Calculated properties

PET-OMAD-S+D3(BJ) (machine-learned potential) run on CdZn7Te8 [P3m1], neutral Te vacancy (site 4 of 8), 48-atom cell, from the pure elements finished: energy of formation = 1.67 eV